Computed values

compound; case; method; remark; electron affinity (from the bulk band edge, mean of both faces) [eV]
a free-standing (100) film of 8 cation layers cut from tetragonal (P42/nmc) Hf0.5Zr0.5O2; indexed on a 3.6 × 3.6 × 5.2 Å cell, Hf and Zr in alternate planes, with 2 H2O taken up on each face per 37 Å² cell; one-shot HSE06 on r2SCAN+rVV10 orbitals and geometries; "not checked against measurements; sensitive to the arrangement of H; the k-mesh can miss a band edge"; 0.29
unsupported 6-cation-layer HfO₂ (010) slab cleaved from the monoclinic P21/c phase; HF uptake: 2 per 26 Å² per face; HSE06 on r2SCAN+rVV10 geometries; "not checked against measurements; sensitive to the arrangement of H; the k-mesh can miss a band edge"; 2.68
slab model of the antipolar orthorhombic Pbca ZrO₂ (010) surface (free-standing, 6 cation layers); orientation given for a 10.1 × 5.3 × 5.1 Å bulk cell, each surface carrying 5 adsorbed H₂O per 51 Å²; r2SCAN+rVV10; "not checked against measurements; some molecules are loosely bound and turn easily; sensitive to the arrangement of H; the k-mesh can miss a band edge"; 2.27